DFT results

| compound | symmetry | theory | reflectance (450 nm) [%] | reflectance (550 nm) [%] | reflectance (633 nm) [%] | reflectance (650 nm) [%] |
|---|---|---|---|---|---|---|
| Ni8Zn | I4/mmm | DFT (r2SCAN) | 63 | 67 | 67 | 67 |
| Sc3Ni8In | R3m | DFT (r2SCAN) | 54 | 56 | 62 | 64 |
| Sr-Au-In-Sn compound Sr2Au3In4Sn | P-4m2 | DFT (r2SCAN) | 53 | 56 | 62 | 63 |
| hafnium titanium bismuth arsenide (HfTi3Bi2As2) | P3m1 | DFT (r2SCAN) | 53 | 48 | 47 | 48 |
| LaRh2Bi2 | P21/m | DFT (r2SCAN) | 41 | 44 | 47 | 47 |
| yttrium aluminum arsenide (Y5Al2As) | I4/mcm | DFT (r2SCAN) | 39 | 47 | 53 | 54 |
| AgCuSb2Se4 | C2 | r²SCAN+rVV10 | 47 | 47 | 46 | 46 |
| Ga-Sn compound Ga3Sn | Cmcm | DFT (r2SCAN) | 88 | 84 | 86 | 86 |
| Ti-Co-Al compound TiCo6Al | P4/mmm | DFT (r2SCAN) | 56 | 61 | 65 | 65 |
| La-Rh-Pt compound La4Rh3Pt | Pmm2 | DFT (r2SCAN) | 54 | 57 | 56 | 56 |
| samarium iridium boride (SmIr4B4) | P42/n | DFT (r2SCAN) | 45 | 49 | 47 | 47 |
| ordered YSn0.5Ge0.5 | P21/m | DFT (r2SCAN) | 46 | 46 | 41 | 40 |